Q: What does r2SCAN meta-GGA give for VSe in No. 194 (remark: not the ground state; doubtful: the average over energy may be far from the value at the Fermi level itself, and can even change the other way)?
A: The density of states within about 0.2 eV of the Fermi level is 0.089 states/eV per atom.